Relaxed structures from a DFT study of interstitial O near the interface of Al2O3 on Al0.25Ga0.75N(0001)

They can include metastable forms and reference structures, such as a clean host or a free molecule. Learned potentials proposed many of the starting structures, and made any amorphous part.

A periodic cell (Al71Ga56H4N75O80, charge +1, net moment 1 μB), relaxed in HSE06:
286
Lattice="11.4785 0 0 -0.4415 11.47 0 -0.3357 -0.4538 23.5157" pbc="T T T"
N 3.491 0.889 0.019
N 5.574 3.18 0.055
N 2.529 4.002 0.118
N 10.947 4.799 0.114
N 7.838 5.498 0.077
N 0.799 10.094 0.064
N 0.355 1.686 0.202
N 8.72 2.401 0.166
N 4.71 6.293 0.207
N 6.916 8.598 0.196
N 6.533 0.167 0.333
N 1.733 7.086 0.279
N 10.036 7.848 0.33
N 3.946 9.334 0.257
N 9.111 10.926 0.338
Al 5.171 1.46 0.733
Ga 2.182 2.183 0.717
Ga 10.475 3.011 0.746
Ga 7.345 3.722 0.69
Ga 4.318 4.468 0.765
Ga 1.22 5.258 0.794
Ga 9.568 6.004 0.804
Ga 6.535 6.767 0.781
Al 3.485 7.576 0.843
Ga 0.352 8.355 0.846
Ga 2.563 10.627 0.752
Ga 10.955 11.343 0.802
Al 8.279 0.722 0.892
Ga 8.663 9.096 0.9
Al 5.662 9.841 0.868
N 5.169 1.393 2.689
N 2.152 2.175 2.696
N 10.514 2.977 2.703
N 7.394 3.731 2.696
N 4.315 4.493 2.729
N 6.519 6.803 2.741
N 3.396 7.56 2.732
N 2.548 10.67 2.715
N 10.95 11.374 2.749
N 8.238 0.686 2.78
N 1.239 5.305 2.75
N 9.606 6.018 2.763
N 0.389 8.309 2.789
N 8.722 9.094 2.821
N 5.657 9.897 2.762
Al 3.433 0.931 3.326
Ga 0.365 1.704 3.337
Ga 8.737 2.488 3.344
Ga 5.635 3.198 3.316
Ga 2.548 3.981 3.334
Ga 4.751 6.285 3.347
Ga 3.859 9.365 3.334
Al 6.499 0.186 3.35
Ga 10.95 4.757 3.364
Ga 7.829 5.508 3.354
Al 1.678 7.046 3.362
Ga 10.067 7.808 3.374
Ga 6.951 8.58 3.402
Ga 0.81 10.114 3.383
Ga 9.17 10.89 3.381
N 3.389 0.894 5.247
N 6.523 0.18 5.287
N 0.314 1.731 5.298
N 8.793 2.488 5.315
N 5.645 3.213 5.286
N 2.549 3.984 5.292
N 10.932 4.724 5.325
N 7.81 5.547 5.316
N 4.798 6.315 5.312
N 1.66 7.038 5.263
N 10.033 7.842 5.332
N 3.83 9.38 5.287
N 0.832 10.12 5.332
N 9.19 10.843 5.347
N 6.99 8.568 5.363
Ga -0.058 -0.073 5.933
Ga 8.31 0.689 5.872
Ga 5.146 1.438 5.882
Ga 2.092 2.206 5.927
Al 10.524 2.981 5.922
Ga 7.415 3.737 5.907
Ga 4.322 4.51 5.888
Ga 1.227 5.26 5.934
Ga 9.606 6.03 5.912
Al 6.531 6.809 5.91
Ga 3.421 7.571 5.897
Ga 0.346 8.326 5.926
Al 8.739 9.09 5.919
Ga 5.614 9.846 5.894
Al 2.552 10.626 5.913
N 5.024 1.476 7.839
N 10.565 2.98 7.833
N 4.285 4.49 7.837
N 6.538 6.822 7.805
N 8.759 9.113 7.826
N 5.497 9.776 7.846
N 2.587 10.595 7.826
N 0.064 -0.04 7.894
N 8.646 0.791 7.857
N 2.028 2.266 7.906
N 7.442 3.693 7.871
N 1.267 5.238 7.914
N 9.616 6.015 7.861
N 3.406 7.574 7.852
N 0.343 8.313 7.884
Ga 5.627 3.221 8.444
Ga 4.761 6.292 8.411
Ga 6.961 8.637 8.45
Ga 6.007 0.05 8.55
Ga 3.273 0.94 8.514
Al 0.332 1.721 8.538
Al 8.866 2.615 8.47
Al 2.578 3.985 8.476
Ga 10.946 4.766 8.506
Ga 7.837 5.537 8.468
Ga 1.666 7.041 8.506
Ga 10.058 7.781 8.509
Al 3.79 9.289 8.475
Ga 0.856 10.069 8.542
Ga 9.428 10.788 8.51
N 7.752 0.535 8.841
N 8.843 2.575 10.34
N 4.774 6.27 10.333
N 5.603 3.229 10.385
N 2.656 3.985 10.393
N 7.801 5.545 10.417
N 6.923 8.75 10.383
N 3.792 9.34 10.372
N 9.337 10.854 10.433
O 5.917 0.062 10.486
N 3.251 0.897 10.484
N 0.279 1.702 10.494
N 10.894 4.734 10.479
N 1.675 7.021 10.478
N 10.045 7.763 10.455
N 0.859 10.022 10.504
Ga 8.395 0.712 10.749
Ga 7.401 3.724 10.933
Ga 1.242 5.21 10.907
Al 4.389 4.559 10.989
Ga 6.5 6.877 10.963
Ga 3.465 7.545 10.995
Ga 8.748 9.122 11.022
Al 5.491 9.824 11.033
Ga 4.939 1.568 11.081
Ga 2.029 2.263 11.091
Al 10.491 2.988 11.071
Al 2.538 10.579 11.126
Ga 0.004 -0.178 11.207
Ga 9.533 6.017 11.183
Ga 0.327 8.246 11.154
H 7.785 0.544 12.157
O 7.326 3.365 12.75
O 1.171 5.006 12.732
O 6.608 7.352 12.721
O 4.743 4.75 12.751
O 3.876 7.446 12.787
O 9.077 8.955 12.832
O 5.313 9.871 12.757
O 4.695 2.033 12.879
O 10.4 3.004 12.882
O 2.596 10.779 12.917
O 1.853 2.452 13.005
O 9.004 6.101 13.016
O -0.223 10.726 12.999
O 0.238 7.871 13.054
Al 5.686 3.384 13.644
Al 8.166 7.64 13.568
Al 0.493 3.603 13.699
Al 5.322 8.263 13.722
Al 8.742 2.87 13.758
Al 3.993 6.01 13.821
Al 0.843 6.378 13.806
Al 4.153 10.706 13.858
Al 3.284 2.186 14.027
Al 10.587 9.186 13.963
Al 1.141 11.152 14.214
O 8.672 1.228 14.473
O -0.36 5.33 14.594
O 2.413 6.164 14.671
O 5.533 0.391 14.806
Al 9.334 5.697 14.817
O 6.973 8.548 14.76
O 4.153 3.55 14.862
O 5.119 6.757 14.918
O 4.241 9.281 14.889
O 3.087 0.693 15.008
O 9.606 7.594 14.992
O 0.432 0.796 15.065
O 6.713 2.899 15.077
O 9.03 3.941 15.073
O 0.749 9.639 15.131
O 9.487 10.192 15.111
Al 10.151 0.452 15.213
Al 7.051 1.061 15.399
O 0.863 3.352 15.417
O 7.528 5.842 15.538
Al 8.022 9.534 15.838
Al 6.521 7.23 16.023
Al 7.5 4.131 16.199
Al -0.115 4.738 16.345
Al 4.52 0.752 16.361
Al 2.355 6.349 16.44
O 7.292 11.018 16.378
Al 0.531 1.926 16.554
Al 4.349 3.863 16.611
Al 4.029 9.021 16.583
O 10.257 1.335 16.712
O 2.512 8.098 16.748
O 9.75 5.684 16.816
Al 0.986 9.105 16.785
O 0.732 6.152 16.862
Al 9.652 7.465 16.924
O 6.164 1.326 17.01
O 7.993 8.169 16.981
O 3.823 2.262 17.145
O 5.931 4.414 17.24
O 5.313 7.934 17.231
O 3.264 5.113 17.307
O 10.802 8.778 17.309
O 3.954 10.661 17.301
O -0.209 3.41 17.56
O 8.485 3.709 17.683
Al 7.171 0.28 17.911
O 1.487 1.32 17.988
Al 9.602 2.387 17.952
O 1.56 9.806 18.367
O 8.49 1.094 18.639
Al 9.079 5.244 18.572
Al 3.277 2.24 18.828
O 9.724 7.1 18.861
Al 5.065 7.583 18.957
Al 10.278 9.22 18.982
Al 1.515 -0.08 19.1
Al 5.889 4.549 19.066
O 5.902 10.708 19.076
O 2.105 3.586 19.226
O 8.679 10.017 19.225
Al 4.082 10.573 19.217
O -0.641 10.93 19.185
Al 0.274 3.354 19.341
Al 2.921 5.221 19.257
O 4.646 5.92 19.315
O 3.738 8.734 19.259
O 1.678 6.564 19.359
O 3.389 0.528 19.468
O 10.546 2.058 19.475
O 4.788 3.194 19.536
O 10.641 4.837 19.51
Al 1.939 8.368 19.529
Al 9.836 0.392 19.574
O 7.525 5.124 19.586
Al -0.188 6.572 19.7
Al 7.101 9.613 19.736
O 6.487 8.022 19.819
O 0.109 8.428 19.96
O 1.578 -0.344 21.02
O 6.704 1.997 21.235
O 0.538 3.518 21.223
O 3.036 5.04 21.179
O 3.978 10.531 21.188
O 9.279 0.53 21.298
O 2.042 8.591 21.346
O 3.403 2.201 21.429
Al 5.219 2.854 21.425
O 5.784 4.676 21.429
Al 3.176 0.375 21.548
O 8.922 3.765 21.484
Al 7.581 5.046 21.521
O 10.803 6.288 21.461
O 7.222 9.681 21.507
O 8.006 6.844 21.616
O 4.814 7.559 21.603
O 10.013 9.2 21.63
Al 0.468 9.521 21.628
Al 2.233 3.553 21.747
Al 10.583 4.463 21.707
Al 8.32 2.038 21.782
Al 6.615 7.995 21.762
Al 4.461 5.812 21.853
Al 3.664 8.924 21.904
Al 9.618 7.461 22.018
Al 8.737 10.397 22.032
H 0.013 1.211 22.698
H 6.23 -0.306 22.825
H 1.369 6.658 22.776

A periodic cell (Al71Ga56H4N75O80, charge +1, net moment 1 μB), relaxed in HSE06:
286
Lattice="11.4785 0 0 -0.4415 11.47 0 -0.3357 -0.4538 23.5157" pbc="T T T"
N 3.485 0.891 0.02
N 5.569 3.184 0.048
N 2.525 4.002 0.122
N 10.945 4.802 0.111
N 7.835 5.503 0.071
N 0.795 10.098 0.068
N 0.353 1.686 0.202
N 8.717 2.405 0.163
N 4.704 6.295 0.207
N 6.913 8.6 0.193
N 6.528 0.171 0.33
N 1.728 7.089 0.281
N 10.034 7.852 0.329
N 3.94 9.335 0.258
N 9.107 10.929 0.338
Al 5.165 1.465 0.728
Ga 2.177 2.184 0.723
Ga 10.476 3.015 0.739
Ga 7.338 3.728 0.681
Ga 4.312 4.47 0.766
Ga 1.217 5.261 0.795
Ga 9.566 6.007 0.799
Ga 6.529 6.771 0.777
Al 3.479 7.578 0.844
Ga 0.349 8.359 0.85
Ga 2.558 10.63 0.758
Ga 10.951 11.346 0.806
Al 8.275 0.727 0.887
Ga 8.659 9.098 0.897
Al 5.656 9.842 0.862
N 5.158 1.401 2.68
N 2.144 2.176 2.704
N 10.517 2.984 2.695
N 7.381 3.744 2.683
N 4.306 4.496 2.73
N 6.509 6.809 2.735
N 3.389 7.564 2.733
N 2.537 10.676 2.724
N 8.23 0.696 2.775
N 1.236 5.311 2.752
N 9.603 6.023 2.757
N 0.384 8.317 2.794
N 8.714 9.097 2.818
N 5.646 9.897 2.752
N 10.938 11.378 2.754
Al 6.484 0.188 3.328
Al 3.429 0.937 3.334
Ga 0.355 1.706 3.345
Ga 8.733 2.511 3.318
Ga 5.628 3.201 3.314
Ga 2.54 3.983 3.337
Ga 7.823 5.52 3.345
Ga 4.742 6.289 3.346
Ga 3.849 9.369 3.334
Ga 10.946 4.763 3.362
Al 1.671 7.052 3.365
Ga 10.062 7.812 3.372
Ga 6.941 8.585 3.395
Ga 0.797 10.123 3.396
Ga 9.157 10.892 3.377
N 6.503 0.177 5.248
N 3.394 0.901 5.261
N 0.301 1.726 5.311
N 8.79 2.534 5.275
N 5.64 3.215 5.285
N 2.538 3.981 5.297
N 10.931 4.734 5.323
N 7.805 5.571 5.303
N 4.786 6.316 5.311
N 1.652 7.046 5.267
N 10.028 7.849 5.328
N 3.814 9.386 5.289
N 6.976 8.571 5.353
N 0.806 10.138 5.351
N 9.153 10.847 5.35
Ga 8.283 0.734 5.79
Ga 5.161 1.435 5.892
Ga 2.084 2.2 5.936
Al 10.518 2.993 5.917
Ga 7.407 3.768 5.894
Ga 4.313 4.508 5.887
Ga 1.223 5.266 5.936
Ga 9.602 6.037 5.909
Al 6.518 6.817 5.904
Ga 3.414 7.577 5.901
Ga 0.337 8.334 5.932
Al 8.724 9.084 5.917
Ga 5.604 9.85 5.882
Al 2.535 10.633 5.918
Ga 11.369 -0.07 5.96
N 8.388 1.136 7.7
N 10.578 2.997 7.832
N 4.275 4.48 7.836
N 6.513 6.834 7.798
N 8.751 9.035 7.82
N 5.489 9.77 7.834
N 2.553 10.603 7.831
N -0.084 -0.046 7.932
N 5.132 1.437 7.865
N 2.039 2.233 7.92
N 7.411 3.802 7.855
N 1.277 5.243 7.917
N 9.621 6.006 7.861
N 3.404 7.584 7.857
N 0.339 8.319 7.892
Al 8.845 2.763 8.445
Ga 5.64 3.234 8.438
Ga 4.749 6.289 8.41
Ga 6.943 8.625 8.446
Ga 6.19 0.02 8.539
Ga 3.336 0.928 8.515
Al 0.313 1.709 8.549
Al 2.574 3.972 8.479
Ga 10.963 4.776 8.511
Ga 7.826 5.593 8.474
Ga 1.67 7.05 8.511
Ga 10.067 7.756 8.52
Al 3.784 9.309 8.471
Ga 0.811 10.091 8.549
Ga 9.326 10.666 8.62
N 8.064 0.277 8.704
N 8.838 2.6 10.302
N 4.776 6.27 10.334
N 5.615 3.236 10.381
N 2.661 3.979 10.394
N 7.808 5.562 10.425
N 6.93 8.747 10.385
N 3.813 9.359 10.37
O 6.04 0.08 10.456
N 3.295 0.89 10.487
N 0.288 1.693 10.505
N 10.903 4.734 10.483
N 1.686 7.024 10.484
N 10.055 7.755 10.469
N 0.868 10.025 10.511
N 9.355 10.814 10.53
Ga 8.427 0.729 10.703
Ga 7.406 3.741 10.937
Ga 1.254 5.208 10.912
Al 4.393 4.557 10.99
Ga 6.499 6.881 10.971
Ga 3.477 7.557 10.992
Al 5.515 9.835 11.031
Ga 4.985 1.561 11.068
Ga 2.048 2.25 11.087
Al 10.493 2.986 11.064
Ga 8.748 9.091 11.073
Al 2.55 10.579 11.127
Ga 0.019 -0.187 11.243
Ga 9.542 6.013 11.197
Ga 0.336 8.246 11.164
H 7.834 0.646 12.136
O 7.336 3.373 12.75
O 1.182 4.996 12.735
O 6.616 7.356 12.729
O 4.748 4.748 12.752
O 3.892 7.456 12.785
O 5.323 9.889 12.754
O 4.718 2.022 12.87
O 10.403 2.996 12.876
O 9.084 8.929 12.869
O 2.602 10.772 12.917
O 1.867 2.44 13.003
O 9.008 6.087 13.029
O -0.209 10.709 13.025
O 0.248 7.861 13.062
Al 5.696 3.378 13.644
Al 8.168 7.617 13.596
Al 0.502 3.59 13.697
Al 5.332 8.274 13.726
Al 8.746 2.86 13.761
Al 4.006 6.018 13.815
Al 0.853 6.367 13.811
Al 4.156 10.715 13.862
Al 3.303 2.169 14.018
Al 10.597 9.168 13.987
Al 1.152 11.137 14.226
O 8.686 1.219 14.481
O -0.35 5.317 14.594
O 2.428 6.161 14.667
O 5.547 0.39 14.812
Al 9.349 5.685 14.827
O 6.979 8.546 14.771
O 4.169 3.527 14.86
O 5.126 6.76 14.921
O 4.25 9.286 14.889
O 3.106 0.675 15.002
O 9.62 7.58 15.008
O 0.447 0.785 15.078
O 6.729 2.892 15.073
O 9.04 3.931 15.077
O 0.76 9.624 15.143
O 9.498 10.182 15.13
Al 10.164 0.443 15.221
Al 7.065 1.056 15.404
O 0.871 3.342 15.417
O 7.536 5.84 15.537
Al 8.028 9.53 15.851
Al 6.526 7.226 16.031
Al 7.507 4.126 16.2
Al -0.102 4.731 16.346
Al 4.533 0.749 16.365
Al 2.369 6.345 16.437
O 7.296 11.013 16.388
Al 0.539 1.922 16.56
Al 4.355 3.853 16.609
Al 4.037 9.021 16.583
O 10.266 1.331 16.718
O 9.761 5.674 16.82
O 2.525 8.092 16.752
Al 0.994 9.091 16.794
O 0.743 6.152 16.852
Al 9.659 7.455 16.931
O 6.173 1.329 17.013
O 8 8.16 16.988
O 3.826 2.254 17.144
O 5.936 4.409 17.236
O 5.318 7.933 17.235
O 3.269 5.104 17.304
O 10.809 8.769 17.317
O 3.961 10.658 17.305
O -0.2 3.408 17.564
O 8.489 3.705 17.686
Al 7.175 0.28 17.918
O 1.496 1.319 17.995
Al 9.608 2.384 17.954
O 1.565 9.8 18.373
O 8.495 1.094 18.643
Al 9.083 5.238 18.576
Al 3.273 2.234 18.826
O 9.726 7.09 18.863
Al 5.066 7.582 18.96
Al 10.283 9.22 18.984
Al 1.52 -0.085 19.103
Al 5.889 4.547 19.063
O 5.906 10.708 19.081
O 2.106 3.584 19.226
O 8.683 10.015 19.226
Al 4.085 10.571 19.222
O -0.636 10.928 19.185
Al 0.278 3.351 19.345
Al 2.924 5.216 19.257
O 4.646 5.918 19.312
O 3.74 8.732 19.267
O 1.679 6.56 19.359
O 3.392 0.524 19.472
O 10.552 2.056 19.477
O 4.786 3.194 19.534
O 10.644 4.832 19.517
Al 1.941 8.365 19.535
Al 9.841 0.391 19.576
O 7.524 5.123 19.584
Al -0.186 6.57 19.704
Al 7.105 9.611 19.736
O 6.489 8.021 19.82
O 0.11 8.426 19.964
O 1.579 -0.346 21.022
O 6.702 1.999 21.233
O 0.539 3.516 21.226
O 3.036 5.038 21.179
O 3.978 10.531 21.193
O 9.28 0.531 21.299
O 3.401 2.201 21.429
Al 5.216 2.855 21.424
O 5.783 4.678 21.427
O 2.041 8.588 21.351
O 8.921 3.766 21.482
Al 7.58 5.048 21.519
O 10.804 6.29 21.463
O 7.224 9.681 21.507
Al 3.176 0.375 21.55
O 8.007 6.846 21.614
O 4.813 7.559 21.604
O 10.014 9.202 21.631
Al 0.467 9.521 21.632
Al 10.582 4.464 21.702
Al 8.318 2.04 21.779
Al 2.232 3.551 21.751
Al 6.615 7.996 21.761
Al 4.459 5.812 21.853
Al 3.662 8.924 21.905
Al 9.618 7.463 22.017
Al 8.736 10.398 22.032
H 0.015 1.208 22.698
H 6.224 -0.302 22.822
H 1.362 6.662 22.778

A periodic cell (Al71Ga56H4N75O80), relaxed in HSE06:
286
Lattice="11.4785 0 0 -0.4415 11.47 0 -0.3357 -0.4538 23.5157" pbc="T T T"
N 3.492 0.888 0.018
N 5.578 3.18 0.045
N 2.53 3.999 0.12
N 10.954 4.796 0.112
N 7.845 5.495 0.069
N 0.802 10.095 0.063
N 0.36 1.684 0.202
N 8.726 2.399 0.157
N 4.714 6.292 0.195
N 6.922 8.596 0.187
N 6.537 0.166 0.32
N 1.739 7.084 0.277
N 10.045 7.845 0.324
N 3.948 9.335 0.251
N 9.115 10.924 0.326
Al 5.175 1.459 0.729
Ga 2.186 2.18 0.725
Ga 10.48 3.007 0.748
Ga 7.35 3.719 0.687
Ga 4.322 4.468 0.762
Ga 1.224 5.257 0.801
Ga 9.575 6 0.804
Ga 6.539 6.765 0.774
Al 3.491 7.576 0.84
Ga 0.36 8.354 0.848
Ga 2.567 10.627 0.758
Ga 10.957 11.341 0.804
Al 8.284 0.719 0.883
Ga 8.67 9.093 0.894
Al 5.666 9.838 0.86
N 5.175 1.391 2.675
N 2.159 2.168 2.701
N 10.52 2.969 2.702
N 7.399 3.723 2.687
N 4.32 4.489 2.724
N 6.527 6.794 2.73
N 3.404 7.559 2.728
N 5.665 9.889 2.746
N 2.557 10.669 2.719
N 10.955 11.368 2.747
N 8.246 0.679 2.761
N 1.244 5.302 2.754
N 9.616 6.01 2.758
N 0.4 8.306 2.789
N 8.731 9.086 2.81
Al 6.507 0.18 3.339
Al 3.448 0.929 3.337
Ga 0.37 1.696 3.347
Ga 8.74 2.475 3.346
Ga 5.64 3.191 3.319
Ga 2.554 3.976 3.339
Ga 4.757 6.282 3.347
Ga 3.873 9.364 3.341
Ga 10.955 4.746 3.374
Ga 7.836 5.499 3.35
Al 1.689 7.044 3.369
Ga 10.076 7.802 3.375
Ga 6.96 8.573 3.395
Ga 0.817 10.113 3.393
Ga 9.172 10.883 3.384
N 6.533 0.171 5.244
N 3.415 0.895 5.259
N 0.323 1.718 5.304
N 8.793 2.472 5.304
N 5.649 3.205 5.283
N 2.553 3.976 5.292
N 10.939 4.703 5.334
N 7.822 5.532 5.305
N 4.805 6.31 5.306
N 1.678 7.033 5.268
N 10.051 7.828 5.327
N 7.004 8.549 5.344
N 3.851 9.383 5.291
N 0.844 10.121 5.338
N 9.192 10.826 5.336
Ga -0.068 -0.087 5.948
Ga 8.31 0.671 5.904
Ga 5.185 1.42 5.906
Ga 2.104 2.194 5.937
Al 10.515 2.955 5.934
Ga 7.422 3.724 5.911
Ga 4.327 4.504 5.887
Ga 1.233 5.254 5.943
Ga 9.614 6.018 5.915
Al 6.544 6.794 5.901
Ga 3.441 7.58 5.91
Ga 0.361 8.323 5.932
Al 8.749 9.072 5.92
Ga 5.648 9.849 5.9
Al 2.569 10.627 5.925
N 10.509 2.904 7.843
N 4.279 4.493 7.83
N 6.554 6.784 7.786
N 8.775 9.077 7.815
N 5.614 9.847 7.843
N 2.598 10.607 7.83
N -0.019 -0.057 7.903
N 8.328 0.689 7.859
N 5.174 1.426 7.879
N 2.064 2.237 7.913
N 7.441 3.681 7.866
N 1.265 5.232 7.92
N 9.63 6 7.857
N 3.451 7.626 7.862
N 0.369 8.314 7.882
Ga 6.541 0.167 8.436
Al 8.763 2.438 8.442
Ga 5.63 3.229 8.436
Ga 4.776 6.303 8.403
Ga 6.988 8.587 8.441
Ga 3.386 0.928 8.515
Al 0.335 1.688 8.526
Al 2.578 3.977 8.476
Ga 10.925 4.714 8.494
Ga 7.857 5.501 8.467
Ga 1.703 7.057 8.506
Ga 10.082 7.777 8.501
Al 3.889 9.375 8.477
Ga 0.844 10.088 8.537
Ga 9.241 10.858 8.468
N 6.841 -0.036 10.349
N 8.791 2.467 10.324
N 4.789 6.307 10.318
N 5.58 3.307 10.373
N 2.651 4 10.394
N 7.837 5.48 10.416
N 6.998 8.597 10.374
N 3.91 9.425 10.38
N 9.341 10.811 10.406
N 3.248 0.939 10.478
N 0.262 1.683 10.477
N 10.901 4.697 10.464
N 1.726 7.043 10.478
N 10.105 7.728 10.45
N 0.922 10.031 10.504
Ga 7.399 3.671 10.924
Ga 1.243 5.23 10.895
Ga 8.503 0.651 11.029
Al 10.452 2.951 11.031
Al 4.378 4.626 10.975
Ga 6.541 6.806 10.973
Ga 3.524 7.605 11.005
Ga 8.789 9.066 10.986
Al 5.674 9.821 11.017
Ga 1.986 2.28 11.078
Ga 0.372 8.256 11.146
Al 2.612 10.623 11.133
Ga 0.017 -0.204 11.164
Ga 4.808 1.772 11.165
Ga 9.558 5.987 11.171
O 5.898 0.352 11.397
H 8.513 0.706 12.564
O 4.765 4.8 12.721
O 1.14 5.047 12.724
O 5.432 9.686 12.749
O 7.294 3.331 12.758
O 6.64 7.225 12.75
O 3.864 7.383 12.809
O 9.09 8.942 12.818
O 10.366 3.017 12.855
O 2.684 10.806 12.939
O 4.553 2.196 12.961
O 1.775 2.5 12.988
O 9.05 6.085 13.012
O -0.183 10.735 12.975
O 0.246 7.904 13.063
Al 5.652 3.456 13.642
Al 8.191 7.617 13.559
Al 8.737 2.841 13.725
Al 0.439 3.641 13.685
Al 5.341 8.141 13.713
Al 0.817 6.403 13.81
Al 4.291 10.612 13.757
Al 3.95 5.934 13.876
Al 10.6 9.23 13.925
Al 3.166 2.35 14.092
Al 1.6 -0.253 14.213
O 8.625 1.282 14.614
O -0.367 5.313 14.604
O 2.362 6.196 14.7
O 5.479 0.382 14.763
Al 9.32 5.675 14.819
O 6.985 8.495 14.758
O 4.037 3.795 14.866
O 5.103 6.703 14.95
O 4.28 9.244 14.865
O 0.372 0.821 15.031
O 8.98 3.924 15.047
O 9.607 7.572 14.998
O 2.977 0.862 15.068
O 6.577 2.935 15.113
O 0.768 9.708 15.142
O 9.468 10.192 15.092
Al 10.113 0.451 15.256
Al 6.978 1.074 15.399
O 0.878 3.356 15.402
O 7.526 5.832 15.55
Al 8.006 9.513 15.823
Al 6.516 7.211 16.032
Al 7.47 4.128 16.196
Al 4.447 0.77 16.314
Al -0.109 4.737 16.352
O 7.247 10.985 16.365
Al 0.536 1.919 16.535
Al 2.325 6.379 16.463
Al 4.343 3.945 16.62
Al 4.028 9.027 16.552
O 10.284 1.283 16.773
O 9.745 5.668 16.813
O 2.497 8.124 16.751
Al 0.987 9.153 16.784
O 0.71 6.152 16.905
Al 9.658 7.459 16.909
O 6.114 1.297 16.998
O 7.997 8.164 16.988
O 3.831 2.327 17.122
O 5.304 7.941 17.231
O 5.925 4.46 17.271
O 3.251 5.169 17.348
O 10.806 8.785 17.298
O 3.913 10.669 17.268
O -0.216 3.398 17.545
O 8.471 3.697 17.673
Al 7.145 0.263 17.889
Al 9.587 2.377 17.947
O 1.497 1.331 17.981
O 1.556 9.825 18.381
O 8.462 1.084 18.626
Al 9.077 5.237 18.559
Al 3.277 2.256 18.803
O 9.728 7.1 18.849
Al 5.055 7.592 18.954
Al 10.276 9.221 18.97
Al 1.509 -0.063 19.105
Al 5.886 4.562 19.095
O 5.882 10.694 19.059
O 2.098 3.593 19.221
O 8.675 10.016 19.22
Al 4.059 10.579 19.191
O -0.646 10.935 19.184
Al 0.267 3.349 19.33
Al 2.913 5.232 19.266
O 3.728 8.74 19.259
O 4.641 5.934 19.351
O 1.676 6.574 19.373
O 3.389 0.546 19.456
O 10.525 2.062 19.475
O 4.782 3.2 19.543
O 10.643 4.834 19.495
Al 1.93 8.378 19.529
Al 9.82 0.388 19.557
O 7.535 5.123 19.59
Al -0.189 6.572 19.686
Al 7.093 9.612 19.723
O 6.484 8.02 19.813
O 0.104 8.433 19.954
O 1.574 -0.331 21.019
O 6.707 2.003 21.229
O 0.537 3.511 21.217
O 3.029 5.039 21.184
O 3.969 10.54 21.178
O 9.273 0.527 21.286
O 2.037 8.602 21.345
O 3.402 2.203 21.437
Al 5.218 2.853 21.428
O 5.79 4.68 21.418
Al 3.176 0.381 21.549
O 8.929 3.765 21.482
Al 7.59 5.047 21.522
O 10.804 6.284 21.45
O 7.219 9.684 21.495
O 8.01 6.848 21.611
O 4.812 7.569 21.602
O 10.014 9.2 21.627
Al 0.465 9.529 21.628
Al 10.588 4.461 21.707
Al 8.324 2.039 21.776
Al 2.23 3.55 21.751
Al 4.463 5.818 21.837
Al 6.616 7.998 21.756
Al 3.661 8.934 21.898
Al 9.624 7.46 22.013
Al 8.735 10.396 22.022
H 0.021 1.209 22.698
H 6.231 -0.306 22.812
H 1.373 6.652 22.774
